First-principles data

r²SCAN+rVV10 run on CuPaSn2S5 (Cmc21) finished: effective mass of electrons in the layer plane = 6.3 m0, electron DOS mass mde = 13 m0, NC (300 K) = 1.2e+21 cm^-3, energy difference between the first and second conduction bands = 0.00 eV, effective mass of a hole (m*h) = 0.69 m0, in-plane hole effective mass = 0.59 m0
r²SCAN run on Y3TaRu4 (P4/mmm, tetragonal) finished: mean atomic volume = 18.4 Å³ per atom
r²SCAN run on Ba8In3 (P-1, triclinic) finished: mean atomic volume = 46.5 Å³ per atom
r²SCAN run on TiNbSi2P2 (P4mm) finished: plasma energy ħω_p = 3.63 eV, Fermi velocity vF (rms) = 5.34 ×10⁵ m/s, ρλ = 20.7 ×10⁻¹⁶ Ω m², minimum plasma frequency = 1.99 eV, plasma frequency along the direction where it is highest = 4.22 eV, ρλ product along the best axis = 15.6 ×10⁻¹⁶ Ω m²
r²SCAN+U run on Sr3BiMnO6 (P21/c, monoclinic) finished: hole effective mass at 13° from the normal to the bc plane = 4.1 m0, hole eff. mass (13° from c) = 4.7 m0, mh* (∥ b) = 5.7 m0
r²SCAN run on LaPdSbO6 (P-31c, trigonal) finished: energy above the convex hull = 0.0 meV per atom, cohesive energy per atom = 4.98 eV per atom, density = 6.19 g cm⁻³, formation energy per atom including spin-orbit coupling = -1.906 eV per atom
r²SCAN+U shifted to the HSE06 gap run on Fe2Ta2O7 (C2/m, monoclinic) finished: photon energy at which the direct absorption coefficient reaches 1 μm⁻¹ = 3.22 eV, calculated absorption onset relative to the band gap = 0.21 eV, photon energy at which the direct absorption coefficient reaches 10 μm⁻¹ = 4.84 eV, α_dir(589 nm) = 0.00 per μm, ideal solar cell efficiency for a 0.5 μm thick absorber with direct absorption only = 2.3 %
r²SCAN run on CaAlGe (Pnma, orthorhombic) finished: Ca-site Vzz = 0.30 ×10²¹ V/m², ηQ(Ca) = 0.70, magnitude of e²qQ/h at the Ca site = 0.297 MHz, highest Ca NQR frequency = 0.060 MHz, Al-site Vzz = 0.87 ×10²¹ V/m², ηQ(Al) = 0.46
r²SCAN shifted to the HSE06 gap run on SrZn2As2 (I4/mmm, tetragonal) finished: long-wavelength limit of the optical refractive index n∞ = 3.36, ion-clamped dielectric constant = 11.3, refractive index at 589 nm = 3.94, birefringence in the long-wavelength limit = 0.162, birefringence at 589 nm = 0.459, photon energy at which the direct absorption coefficient reaches 1 μm⁻¹ = 1.42 eV
r²SCAN+rVV10 run on Bi5Al3Br12 (R-3c, rhombohedral) finished: elastic stiffness constant C11 = 28.2 GPa, elastic stiffness constant C12 = 15.5 GPa, elastic stiffness constant C13 = 13.5 GPa, elastic stiffness constant C33 = 30.2 GPa, elastic stiffness constant C44 = 3.9 GPa, elastic stiffness constant C14 = 1.3 GPa
r²SCAN+rVV10 run on Ba6AsN2Br3 (C2/m, monoclinic) finished: average electron effective mass = 0.70 m0
r²SCAN run on Hf2VPtN (P4/mmm, tetragonal) finished: density of states at the Fermi energy including spin-orbit interaction = 0.19 per eV per atom, cohesive energy per atom with spin-orbit coupling (SOC) = 6.58 eV per atom